Computed values

gaseous AuBr3, name: gold tribromide by binary-encounter-Bethe (BEB) theory on G0W0 levels//ωB97X-D3(BJ) (remark: not checked against measurements) -> total ionization cross section at an incident electron energy of 12 eV 1.01 Å², total ionization cross section at an incident electron energy of 15 eV 3.85 Å², total ionization cross section at an incident electron energy of 20 eV 8.45 Å², total ionization cross section at an incident electron energy of 30 eV 14.0 Å², total ionization cross section at an incident electron energy of 50 eV 18.0 Å², total ionization cross section at an incident electron energy of 70 eV 18.4 Å²
gaseous MoCl5(OH), name: pentachloro(hydroxo)molybdenum by binary-encounter-Bethe (BEB) theory on G0W0 levels//ωB97X-D3(BJ) (remark: not checked against measurements) -> total ionization cross section at an incident electron energy of 12 eV 0.468 Å², total ionization cross section at an incident electron energy of 15 eV 3.53 Å², total ionization cross section at an incident electron energy of 20 eV 9.44 Å², total ionization cross section at an incident electron energy of 30 eV 17.1 Å², total ionization cross section at an incident electron energy of 50 eV 23.1 Å², total ionization cross section at an incident electron energy of 70 eV 24.2 Å²
gaseous PH2(OMe), name: methoxyphosphine by binary-encounter-Bethe (BEB) theory on G0W0 levels//ωB97X-D3(BJ) (remark: not checked against measurements) -> total ionization cross section at an incident electron energy of 12 eV 0.367 Å², total ionization cross section at an incident electron energy of 15 eV 1.29 Å², total ionization cross section at an incident electron energy of 20 eV 3.21 Å², total ionization cross section at an incident electron energy of 30 eV 6.13 Å², total ionization cross section at an incident electron energy of 50 eV 8.48 Å², total ionization cross section at an incident electron energy of 70 eV 8.96 Å²
gaseous GaH3(CO), name: carbonyltrihydridogallium by binary-encounter-Bethe (BEB) theory on G0W0 levels//ωB97X-D3(BJ) (remark: not checked against measurements) -> total ionization cross section at an incident electron energy of 12 eV 0.273 Å², total ionization cross section at an incident electron energy of 15 eV 1.10 Å², total ionization cross section at an incident electron energy of 20 eV 2.53 Å², total ionization cross section at an incident electron energy of 30 eV 4.80 Å², total ionization cross section at an incident electron energy of 50 eV 6.72 Å², total ionization cross section at an incident electron energy of 70 eV 7.21 Å²
gaseous EtCHO, name: propanal by binary-encounter-Bethe (BEB) theory on G0W0 levels//ωB97X-D3(BJ) (remark: not checked against measurements) -> total ionization cross section at an incident electron energy of 12 eV 0.148 Å², total ionization cross section at an incident electron energy of 15 eV 0.757 Å², total ionization cross section at an incident electron energy of 20 eV 2.66 Å², total ionization cross section at an incident electron energy of 30 eV 5.81 Å², total ionization cross section at an incident electron energy of 50 eV 8.62 Å², total ionization cross section at an incident electron energy of 70 eV 9.36 Å²